compound, space group, case, theory, theoretical Eg^dir [eV]
Zr3Cl4F2, -, 2D form, HSE06@PBE, 1.960
TaNbO5, Pmc21, (010) plane strained biaxially by +2.4%, HSE06@PBE, 4.510